First-principles data

At the DFT-r2SCAN level, crystalline Zr3ScC4/a-HfO2, with 7 O/nm² at the interface (remark: a learned potential made the glass) shows a work function Φ of the detached electrode of 5.186 eV.
At the DFT-r2SCAN level, Pt3Au/a-ZrO2 (remark: a learned potential made the glass) shows a work function Φ of the detached electrode of 5.294 eV and a W_sep (unrelaxed) of 1.261 J m⁻².
According to DFT-r2SCAN, crystalline ZrAlN2 on amorphous ZrO2 with 2 O/nm² between them (remark: a learned potential made the glass) has a work function Φ of the detached electrode of 4.563 eV and a W_sep (unrelaxed) of 4.279 J m⁻².
According to DFT-r2SCAN, crystalline TaWC2/a-Al2O3, with 4.5 O/nm² at the interface (remark: a learned potential made the glass) has a work function Φ of the detached electrode of 5.127 eV.
According to DFT-r2SCAN, Mn3Mo/a-HfO2 (remark: a learned potential made the glass) has a work function Φ of the detached electrode of 4.071 eV and a W_sep (unrelaxed) of 2.953 J m⁻².
According to DFT-r2SCAN, crystalline Nb3ZrC4 on amorphous ZrO2 with 7 O/nm² between them (remark: a learned potential made the glass) has a work function Φ of the detached electrode of 5.622 eV.
According to DFT-r2SCAN, crystalline Nb3HfC4/a-Al2O3, with 4.5 O/nm² at the interface (remark: a learned potential made the glass) has a work function Φ of the detached electrode of 4.805 eV.
At the DFT-r2SCAN level, crystalline tantalum/a-HfO2, with 7 O/nm² at the interface (remark: a learned potential made the glass) shows a work function Φ of the detached electrode of 4.826 eV and a W_sep (unrelaxed) of 2.080 J m⁻².